Computed values

crystal	symmetry	case	theory	remark	result
Ba2YAg5S6	C2/m	+0.5% biaxial strain parallel to (010)	PBEsol	without LO-TO splitting	highest zone-center phonon 325 cm⁻¹
Zr4CuGaC2	P-6m2	lattice parameters set to Ti4CuGaC2 values	r2SCAN	-	density of states within about 0.2 eV of the Fermi level 0.397 states/eV per atom
BaCuZn2Ga	Imm2	-	HSE06	-	calculated band gap 0.00 eV
MgZn3Y2Si4	Fmmm	-	HSE06	-	volume 18.2 Å³ per atom